Compound  Symmetry  Theory  Bulk modulus [GPa]
Cu2Ag3  No. 12  DFT-PBEsol  133
Ti2PtAuIn2  No. 187  DFT-HSE06  132
ZrIrCoAl  F-43m  DFT-PBEsol  199
half-Heusler NaZnSb  No. 216  PET-OMat-S (machine-learned potential)  38